Ca4In5Sn2 (space group P2/m) by r²SCAN → 5p orbital population per Sn atom (occupied states) 3.1, barycentre of the filled part of the Sn 5p band referenced to the Fermi energy -2.67 eV